Simulation summary

Ge<sub>2</sub>Se<sub>3</sub>S in Cm, monoclinic | r2SCAN with spin–orbit coupling | relaxation-time-normalized electrical conductivity of the undoped crystal at 900 K: 0.0016 ×10¹⁸ per Ω m s